Computed values

crystal  symmetry  case  method  remark  result
KMnVF6(11-20) surface  No. 149  10.9 Å film  hybrid DFT (HSE06)  -  theoretical band-gap energy 3.36 eV
VNi3  No. 59  -  PET-OMat-S (machine-learned potential)  -  formation energy per atom -0.25 eV/atom
ScFe6Sn6  No. 191  Ga at the Sn position (site 3 of 3), 1 in 18  SevenNet-l3i5 (machine-learned potential)  -  substitution energy -0.11 eV
Sr2ScO3Cl(100) surface  No. 129  10.2 Å film  BEEF-vdW  -  electron affinity 2.44 eV
Ni4Au2Sn7(100) surface  No. 12  6.6 Å film  DFT (PBEsol)  -  electron work function 4.60 eV
ZnBi2O4(010) surface  No. 12  3.4 Å film  DFT (r2SCAN)  -  ionization potential (IP) 5.79 eV
YGa3  No. 166  -  BEEF-vdW  -  electronic DOS in a window of about ±0.4 eV centered on the Fermi energy 0.322 states/eV per atom
Ta2WMo  P4/mmm  (110) surface, 4.5 Å film  DFT (PBEsol)  -  surface energy per unit area 3.10 J/m2
Hf6VZn5  No. 65  -  DFT (PBEsol)  -  lowest optical phonon frequency at Γ (imaginary shown as negative) 39.48 cm⁻¹
GaB2As2Sb  No. 8  neutral F interstitial, 30-atom cell  DFT-LDA  -  electronic DOS in a window of about ±0.4 eV centered on the Fermi energy 0.092 states/eV per atom
NbRuC  P4/nmm  -  DFT (PBEsol)  -  average volume per atom 12.1 Å³/atom
MgTaPt2(110) surface  No. 123  6.1 Å film  HISS+SOC  doubtful: it includes the strain energy of another functional's geometry  surface energy per unit area 2.14 J/m2